DFT results

compound  case  method  remark  result
amorphous 1:4:1 indium-gallium-zinc oxide  Ga atom (neighbours O at 1.83, 1.86, 1.86 and 1.89 Å; nearest metal Ga at 2.82 Å; 2.0 Å from the defect) at an O vacancy (charge +1; the missing O was bonded to 1 In and 2 Ga; nearest metals Ga at 1.8 Å, Ga at 2.0 Å, In at 3.1 Å, Ga at 3.2 Å and Zn at 3.3 Å)  r²SCAN  a learned potential made the glass; this form is never the stable one in HSE06  s-projected atomic spin population (PAW sphere) 0.006 electrons; atomic p spin population (PAW sphere) 0.011 electrons; local d spin magnetization in the PAW sphere 0.009 electrons
a-SiO2 with an OH site density of 4.1 sites/nm²  tricarbonyl(trimethylenemethane)ruthenium adsorbed on a full inhibitor layer of (tert-butyl)(dimethylamino)dimethylsilane (bound by SiMe2(tBu)(NMe2) + H* → SiC6H15* + C2H7N; 2.1 per nm²), less one molecule per cell,, 1.45 nm² cell  transition-state theory on r2SCAN+rVV10  not checked against measurements; one patch of a glass that a learned potential made; the slab has a lower form; with estimated vibrations  Arrhenius activation energy for molecular desorption (250 °C) 0.55 eV; log10 of the attempt frequency for molecular desorption in s⁻¹ at 250 °C 17.6; log10(k_des/s⁻¹) for molecular desorption at 150 °C 11.0; log10(k_des/s⁻¹) for molecular desorption at 250 °C 12.3; log10(k_des/s⁻¹) for molecular desorption at 350 °C 13.1